Simulation summary

## reaction SiH4* + Cl* → SiH3* + HCl* on Ru/Si-terminated CsCl-type RuSi(110) precovered with 7.2 Cl per nm², surface cell area 0.97 nm²
RPBE//rev-vdW-DF2 results
remark: the surface itself rearranges; the layer rearranges into a higher form than its reference, and a lower one may exist
activation barrier with respect to the separately adsorbed reactants: 0.80 eV

## amorphous indium gallium oxide with an atomic In:Ga ratio of 3:1, O atom (bonded to 2 In and 1 Ga; 3.66 Å from the defect) at interstitial H (charge -1; as a hydroxyl; nearest metals Ga at 2.3 Å, In at 2.7 Å, In at 2.8 Å, In at 2.9 Å and In at 3.1 Å)
DFT (r2SCAN) results
remark: not checked against measurements; a learned potential made the glass; metals trap two of the electrons, and in HSE06 such forms are almost never as stable as charge +1; includes a lasting rearrangement of the glass; without the cell's charged background, about 0.2 eV higher per unit of positive charge; with the core hole its sign may differ
O 1s XPS binding energy shift (initial-state approximation) referenced to the mean of all O sites in the defect-free film: -0.07 eV
ΔEB(O 1s, initial state) with respect to the same site in the defect-free cell: -0.34 eV

## O-vacancy defect near the interface of an amorphous Y2O3 film on amorphous SiO2, 4.3 Å deep in the a-SiO2 layer measured from interface 1, bonded to 2 Si
hybrid DFT (HSE06) results
remark: one site in one model; shallow levels aren't counted
stable defect charge at EF − EV = 0, with EV that of a-Y2O3: 2 e
stable charge state at the CBM of amorphous Y2O3: 0.00 e

## bare ruthenium (0001) substrate, band of the symmetric Mo-O stretch of O bonded to Mo and Ru (one mode per cell) at the reacting site before the step MoO2Cl* → MoO2* + Cl* (earlier: MoO2Cl2 dissociates at its bond to Cl), cell area 1.0 nm²
rev-vdW-DF2 results
remark: not checked against measurements
IR intensity per cell with the field normal to the surface: 1.0 km/mol

## Ta2AlC in P63/mmc, Cd substituting for C
RPBE on r²SCAN geometries results
remark: not checked against measurements
solution energy of Cd relative to bulk Cd and diamond: 9.24 eV

## polar orthorhombic hafnium(IV) oxide in Pca21, F substituting for O neighboring Si substituting for Hf, S = 1/2 center of charge 0 and roughly C1 symmetry, on the O site coordinated by 3 Hf at 2.10 Å on average
r²SCAN on HSE06 geometries results
remark: this charge is never the stable one; the electron may be partly the host's own
sum of F atomic spin populations: 0.04 electrons
sum of Hf atomic spin populations: 0.05 electrons
sum of O atomic spin populations: 0.31 electrons
sum of Si atomic spin populations: 0.60 electrons

## reaction NiCp(NO)* → Ni(NO)* + (Cp)* on Si-terminated NiSi2(111) precovered with 15.6 Ni per nm², surface cell area 1.15 nm²
RPBE//rev-vdW-DF2 results
remark: the surface itself rearranges
activation energy (Ea) relative to the adsorbed reactant state: 0.65 eV
apparent activation energy relative to the gas-phase reactant: -0.20 eV

## diamond(100)-(2×1) with H on both atoms of every dimer, one each, etch step (*C)2(*CH)CH + H(g) → (*C)2CH2 + *CH• (H• breaking the C-C dimer bond), 1.01 nm² surface cell
HSE06-D3(BJ)//r²SCAN+rVV10 results
remark: not checked against measurements
reactant adsorption energy before reaction (negative means binding): 0.00 eV
reaction energy from the separated reactants to the product: -0.65 eV

## cobalt metal in P63/mmc, brittle cleavage along a (0001) sheet of Au solutes occupying Co lattice sites, gold sheet concentration 4.78/nm², equivalent to 1 in every 4 primitive planar cells, neutral supercell, split at an interlayer distance of 1.98 Å
DFT (PBEsol) results
unrelaxed separation energy at an opening displacement of 0.25 Å: 0.397 J/m2
unrelaxed separation energy at an opening displacement of 0.45 Å: 0.997 J/m2
unrelaxed separation energy at an opening displacement of 0.51 Å: 1.190 J/m2
unrelaxed separation energy at an opening displacement of 0.65 Å: 1.638 J/m2
unrelaxed separation energy at an opening displacement of 0.9 Å: 2.365 J/m2
unrelaxed separation energy at an opening displacement of 1.4 Å: 3.400 J/m2

## Ge(100)-(2×1), with one H on each dimer atom, reaction Ge-H* + ZnEt2 → Ge-Et* + ZnHEt (ligand's swap with surface hydrogen), 1.28 nm² cell
r²SCAN+rVV10 results
remark: not checked against measurements
barrier height referenced to the adsorbed state: 1.34 eV
transition-state energy relative to the separated reactants: 0.76 eV
reverse barrier from the adsorbed products: 1.47 eV
effective energy barrier including the desorption step (largest climb from any state to any later state): 1.34 eV

## AlF2 adsorbed on Rh(100)
rev-vdW-DF2 results
remark: this method missed its lab check
formation energy, ΔE_form, using solid Al, HF gas and H2 gas as references: -4.18 eV

## molybdenum in Im-3m, brittle cleavage along a (100) sheet of In solutes occupying Mo lattice sites, indium sheet concentration 2.52/nm², equivalent to 1 in every 4 primitive planar cells, neutral supercell, split at an interlayer distance of 1.58 Å
PBEsol on rescaled r²SCAN geometries results
remark: not checked against measurements; may be of another magnetic state
ideal work of separation to form two relaxed surfaces: 5.85 J/m2

## product complex of the gas-phase protolysis Rh(C2H4)2Cp + CH3SH → Rh(C2H4)2(CH3S) + CpH, S = 0
ωB97X-D3(BJ) results
r(Rh–C) of the scissile bond: 2.12 Å
MBO of the Rh–C bond that breaks in the reaction: 2.38
r(H–S) of the scissile bond: 2.62 Å
MBO of the H–S bond that breaks in the reaction: 0.00
Rh-S internuclear distance for the bond formed in going from reactants to products: 2.43 Å
MBO of the Rh–S bond that forms in the reaction: 0.85

## gas-phase reaction RhCl3F3 + HCl → RhCl4F2 + HF
ωB97X-D3(BJ) results
remark: a ground state's spin is unsure; a species has a lower, rearranged form
reaction entropy change ΔS at 298 K and a pressure of 1 bar: -13.5 J/(mol K)
ΔZPE_rxn: 3.8 kJ/mol

## the reaction AlH(CH3)2* → AlH(CH3)* + CH3* on Al-terminated θ-CuAl2(001) precovered with 6.8 I per nm², 1.46 nm² cell
optB88-vdW//rev-vdW-DF2 results
remark: the same calculation in rev-vdW-DF2 missed its lab check on clean surfaces' barriers; the surface itself rearranges
reverse barrier height, Eb,rev, from products at infinite separation on the surface: 1.05 eV
apparent activation energy relative to the gas-phase reactant: -0.19 eV

## amorphous gallium zinc oxide with an atomic Ga:Zn ratio of 1:2, O atom (neighbours Ga at 1.86 Å (which has 4 O), Zn at 1.93 Å (4 O), Zn at 2.10 Å (4 O), Ga at 2.14 Å (3 O); 2.77 Å from the defect) at an O vacancy holding one H (charge -1; as H on metal; the missing O was bonded to 3 Ga; nearest metals Ga at 1.5 Å, Ga at 1.9 Å, Ga at 2.0 Å, Zn at 2.5 Å and Zn at 3.4 Å)
LAK on r²SCAN geometries results
remark: such values missed their lab check; a learned potential made the glass; it may ionize in a larger cell; metals trap two of the electrons, and in HSE06 such forms are almost never as stable as charge +1
¹⁷O quadrupolar coupling constant C_Q: -2.31 MHz
electric field gradient asymmetry parameter: 0.53

## GaN(0001) with 3 F per 4 outermost Ga atoms, ligand transfer F* + SiCl4 → Cl* + SiFCl3, which hands Cl to a top Ga atom (originally bonded to 3 N and 3 F), 1.40 nm² surface cell
HSE06-D3(BJ)//r²SCAN+rVV10 results
remark: not checked against measurements; the polar slab has an unscreened field
reactant adsorption energy before reaction (negative means binding): -1.00 eV
energy of the separated products relative to the separated reactants, in the most stable surface configuration found: -1.08 eV

## beta-trisilicon tetranitride, Re substituting for Si, charge +1, spin 1, about Cs symmetry, nucleus: Si with 4 N at 1.71 to 1.74 Å, 3.01 Å from the atom with the most spin, mean of 2 alike
PBEsol on HSE06 geometries results
remark: the isotropic part lacks core polarization
²⁹Si isotropic hyperfine coupling constant: -12.4 MHz
²⁹Si dipolar hyperfine coupling T (A∥ = a_iso + 2T): -1.28 MHz

## (100) silicon with a 2×1 dimer reconstruction and every dimer atom singly Cl-terminated, etch step Cl2(g) → Cl (held as an anion, near the surface but with no covalent bond to it) + Cl (on the site's neighbour Si and the site's own Si), with the surface's Si-Si (the named bond) parted (the first reaction of Cl2 near the Si-Si back bond of (*Ge)(*Si)SiCl2; once the site has reacted with 1 Cl2; Ge in place of one of the site's Si neighbours), 1.18 nm² surface cell
HSE06-D3(BJ)//r²SCAN+rVV10 with a ωB97M-V cluster correction results
remark: not checked against measurements; includes the strain of a crowded layer
E_ads of the reactant (negative if bound): -0.20 eV
reaction energy from separated reactants to product: 0.62 eV

## the gas-phase protolysis Ru(acac)2(CO)2 + N2H4 → Ru(NH2NH)(acac)(CO)2 + Hacac, Hacac: acetylacetone (enol), acac: acetylacetonate
transition-state theory with Eckart tunneling on ωB97M-V//ωB97X-D3(BJ) results
remark: this method missed its lab check on rates
log10 of the high-pressure-limit rate constant (cm³ molecule⁻¹ s⁻¹) at 100 °C: -27.1
log10 of the high-pressure-limit rate constant (cm³ molecule⁻¹ s⁻¹) at 200 °C: -24.5
log10 of the high-pressure-limit rate constant (cm³ molecule⁻¹ s⁻¹) at 300 °C: -22.7
log10 of the high-pressure-limit rate constant (cm³ molecule⁻¹ s⁻¹) at 400 °C: -21.4

## Si2H6 at the Si-terminated (111) surface of CoSi2 precovered by 3.4 acac per nm², 1.49 nm² cell, acac: acetylacetonate
RPBE//rev-vdW-DF2 results
remark: the same calculation in rev-vdW-DF2 missed its lab check on clean surfaces; the layer has a lower arrangement that the search missed
energy of adsorption (negative = exothermic): 0.16 eV

## O vacancy with added H near the interface of Al2O3 on cation-terminated In0.5Ga0.5As(001), d = 0.1 Å into In0.5Ga0.5As, measured from interface 1 (Al2O3 on the upper, cation-terminated (001) face of In0.5Ga0.5As)
HISS results
remark: one site in one model; one charge is only metastable; the passivant doesn't stay bonded at the defect; the same calculation in HSE06 missed its lab check
energy of the +1/0 transition level relative to the valence-band edge of In0.5Ga0.5As: 1.35 eV
energy of the +1/-1 transition level relative to the valence-band edge of In0.5Ga0.5As: 1.27 eV
energy of the 0/-1 transition level relative to the valence-band edge of In0.5Ga0.5As: 1.19 eV

## cubic scandium sesquioxide, interstitial Ni atom
DD-RSH-CAM results
remark: a lower state may be missing; less sure for a partly filled d or f shell; a charge may not be stable; the carriers may be the host's own; the host's gap may be too wide; this method missed its lab check
transition level (4+/3+) above Ev: 0.24 eV
transition level (4+/3+) below Ec: 7.03 eV

## amorphous InGaZnO4 surface model (OH coverage = 6.9 nm⁻²), band of the Zr-O stretch of O bonded to two Zn and Zr (mixed with the symmetric Zn-O stretch of O bonded to two Zn and Zr; one mode per cell) at the reacting site after the step O-ZrCl3* + H2O → O-ZrCl2(OH)* + HCl (earlier: ZrCl4 binds at O-H and loses Cl as HCl), cell area 1.2 nm²
DFT (PBEsol) results
remark: such values missed their lab check in r2SCAN+rVV10; one small patch, and a learned potential made the glass; other bonds also changed, which the equation doesn't show; the product may have lower forms
vibrational frequency in the harmonic approximation: 683 cm-1

## hydroxylated α-Al2O3(0001) surface with 15.3 bridging OH groups per nm², band of the bend of OH bonded to two Al (mixed with the Mo-F stretch of F bonded to Mo; the 4th highest in wavenumber of 4 such; one mode per cell) at the reacting site after the step O-H* + MoF6 → O-MoF5* + HF, cell area 1.4 nm²
DFT (PBEsol) results
remark: not checked against measurements; the product may have lower forms; less sure, as it couples to atoms that were held
IR intensity per cell with the field normal to the surface: 1.0 km/mol

## solid Gd(thd)3(bipy), molecular crystal, space group P-1, Z = 2 in the primitive cell, hypothetical structure based on the Dy analogue
rev-vdW-DF2 results
remark: this method missed its lab check on differences between like compounds
ΔE_ZPE (gas minus crystal): -5.7 kJ/mol

## wurtzite aluminium nitride, Si substituting for Al neighboring Ti substituting for Al, charge 0, spin 1, about C1 symmetry, nucleus: N with 3 Al at 1.84 to 1.85 Å and 1 Ti at 2.18 Å, 2.18 Å from the atom with the most spin
PBEsol on HSE06 geometries results
isotropic ¹⁴N hfcc: -2.53 MHz
¹⁴N dipolar HFCC A_dip (A∥ = A_iso + 2A_dip): 0.30 MHz
¹⁴N nuclear quadrupole coupling constant: -0.12 MHz
spin-up minus spin-down electron count in the atom's Voronoi cell: 0.044 electrons

## P occupying a lattice site of Si with additional H near the interface between a film of SiO2 and its Si(001) substrate, 2.7 Å from interface 1 on the Si side
TASK results
remark: one site in one model; a metastable level in HSE06; includes a wider rearrangement of the stack; its depth differs with its charge; the same calculation in HSE06 missed its lab check
thermodynamic transition level ε(+2/+1) relative to the Si valence band maximum: 0.13 eV

## alpha-quartz silicon(IV) oxide in P3221, Mg substituting for Si neighboring S substituting for O, minimum-energy configuration at every charge state
hybrid DFT (HSE06) results
remark: not checked against measurements
hydrostatic strain-induced shift in formation energy for charge state q = 0 at ΔV/V = -1.5%: 27 meV
hydrostatic strain-induced shift in formation energy for charge state q = 0 at ΔV/V = +1.5%: -18 meV
formation energy at -2% (001) biaxial strain relative to the unstrained crystal, q = 0: -1 meV
formation energy at +2% (001) biaxial strain relative to the unstrained crystal, q = 0: 65 meV
E_form(ε = -1%) − E_form(ε = 0), uniaxial σ ∥ [100], q = 0, lowest-energy orientation: -60 meV
E_form(ε = +1%) − E_form(ε = 0), uniaxial σ ∥ [100], q = 0, lowest-energy orientation: -79 meV

## P42/nmc tetragonal Hf0.75Zr0.25O2, Sc on 12.5% of cation sites, compensating O vacancies on 3.12% of O sites, 0 GPa, Hf21Zr7Sc4O62 quasirandom supercell, single configuration
hybrid DFT (HSE06) results
remark: not checked against measurements; the tetragonal cell is distorted, and is tetragonal only on average
shortest pseudocubic lattice parameter: 5.072 Å
bpc (apc ≤ bpc ≤ cpc): 5.074 Å
largest of the three pseudocubic cell lengths: 5.140 Å

## amorphous Ga2O3, O atom (bonded to 3 Ga; 2.78 Å from the defect) at an O vacancy holding two H (charge +2; as one H on metal and a hydroxyl; the missing O was bonded to 3 Ga; nearest metals Ga at 1.9 Å, Ga at 2.3 Å, Ga at 2.5 Å, Ga at 2.7 Å and Ga at 2.9 Å)
DFT (r2SCAN) results
remark: such values missed their lab check; a learned potential made the glass
¹⁷O quadrupolar coupling constant C_Q: 3.68 MHz
electric field gradient asymmetry parameter: 0.24

## amorphous indium gallium oxide with an atomic In:Ga ratio of 1:2, O atom (bonded to 3 Ga at 1.82 to 1.95 Å), pristine, quenched model 7
LAK on r²SCAN geometries results
remark: such values missed their lab check; a learned potential made the glass
¹⁷O quadrupolar coupling constant C_Q: 5.07 MHz